According to r²SCAN, a Zn atom (neighbours O at 1.88, 1.89 and 1.90 Å; nearest metal Zn at 2.80 Å; 2.51 Å from the defect) at an O vacancy (charge +2; the missing O was bonded to 2 Ga and 1 Zn; nearest metals Zn at 2.5 Å, Ga at 2.9 Å, Ga at 2.9 Å, Zn at 2.9 Å and Ga at 3.1 Å) in a-Ga-Zn-O (cation ratio Ga:Zn = 1:1) (remark: such values missed their lab check; a learned potential made the glass; includes a lasting rearrangement of the glass) has a quadrupole coupling C_Q of ⁶⁷Zn of 51.7 MHz and a field-gradient asymmetry η of 0.35.
According to LAK on r²SCAN geometries, a Zn atom (bonded to 4 O at 1.89 to 2.03 Å) in a-Ga-Zn-O (cation ratio Ga:Zn = 1:5) (defect-free, quenched sample 6) (remark: such values missed their lab check; a learned potential made the glass) has a quadrupole coupling C_Q of ⁶⁷Zn of -22.1 MHz.
According to LAK on r²SCAN geometries, a Zn atom (bonded to 4 O at 1.92 to 2.05 Å) (the lower in coupling of 2 such) in a-In-Zn-O (cation ratio In:Zn = 1:2) (defect-free, quenched sample 5) (remark: such values missed their lab check; a learned potential made the glass) has a quadrupole coupling C_Q of ⁶⁷Zn of -24.2 MHz.
According to r²SCAN, a Zn atom (bonded to 4 O; 3.35 Å from the defect) (the lower in coupling of 2 such) at an O vacancy (charge 0; the missing O was bonded to 2 In and 2 Zn; nearest metals In at 1.7 Å, Zn at 1.9 Å, Zn at 2.1 Å, In at 2.9 Å and Zn at 3.2 Å) in a-In-Zn-O (cation ratio In:Zn = 1:5) (remark: such values missed their lab check; a learned potential made the glass; it may ionize in a larger cell) has a quadrupole coupling C_Q of ⁶⁷Zn of 14.5 MHz and a field-gradient asymmetry η of 0.56.